First-principles data

Crystal  Symmetry  Case  Functional  Remark  Result
tetragonal Al2Ga4P3As3  #115  uniaxial strain ∥ [100]: +3%  DFT-PBEsol  doubtful  average ε_∞ 11.10; isotropically averaged refractive index n(λ → ∞) 3.331
Ru3LiSi2  P4/mmm  -  DFT (r2SCAN)  -  ΔH_f -0.4 eV atom⁻¹
tetragonal BiIn2Sb  #115  -  DFT-PBEsol  doubtful: two programs disagree under PBEsol  mean κ_lat (T = 300 K) 4.382 W/(m·K); lattice thermal conductivity perpendicular to the c axis at 300 K 4.367 W/(m·K); isotropic average of the lattice thermal conductivity tensor at 300 K in the absence of isotopic disorder 4.387 W/(m·K)
ZnSc2GeN4  I-4  on the lattice of ZnSc2SnN4  hybrid DFT (HSE06)  without LO-TO splitting  highest phonon wavenumber at q = 0 (without LO–TO splitting) 648 1/cm
tetragonal GaCuNi2  #119  -  PET-OMat-S (machine-learned potential)  -  compression modulus 160 GPa
tetragonal LiBSe2  #122  -  DFT-PBEsol  without LO-TO splitting  highest phonon wavenumber at q = 0 (without LO–TO splitting) 614 1/cm
rhombohedral AgSr2O2Br  #166  -  evGW0@r2SCAN  -  computed E_g (direct) 4.700 eV
monoclinic BaCF  #12  -  rev-vdW-DF2  -  computed E_g (direct) 3.416 eV
trigonal Cd6S5Se  #157  -  DFT-PBEsol  -  average volume per atom 25 Å³ per atom
orthorhombic MoNb3C2N2  #25  -  PET-OMat-S (machine-learned potential)  -  ΔH_f -0.6 eV atom⁻¹
trigonal Mg3Hg3S5Te  #156  -  DFT (r2SCAN)  -  ΔH_f -0.9 eV atom⁻¹
NaCdAs  F-43m  -  DFT-PBEsol  -  longitudinal wave velocity of the polycrystalline aggregate 3.944 km s⁻¹; transverse acoustic velocity v_T in polycrystalline form 2.245 km s⁻¹; θ_D^el 261.0 K
hexagonal AgCoNb  #194  -  DFT (r2SCAN)  -  average volume per atom 15 Å³ per atom
rhombohedral Al5In2Sb4As3  #160  -  MACE-MPA-0 (machine-learned potential)  -  elastic stiffness c44 20.82 GPa; Hill-averaged Poisson ratio 0.304; hardness (Vickers, empirical estimate) 3.583 GPa; longitudinal wave velocity of the polycrystalline aggregate 4.354 km s⁻¹; transverse acoustic velocity v_T in polycrystalline form 2.310 km s⁻¹; θ_D^el 251.0 K
MoCuAl4  I4/mmm  -  DFT (LDA)  -  computed band-gap energy 0.0 eV
hexagonal Al3CuNiLiY3  #174  -  DFT-PBEsol  -  bulk resistivity at room temperature 55 μΩ-cm